DFT results

Task: estimate the r2SCAN+rVV10 result for a single adatom of Zn at a step of type A (square microfacet) on Ag(111) (remark: this method missed its lab check on barriers; a lower route may have been missed).
Answer: barrier for descending the step by a hop, from its upper edge 0.181 eV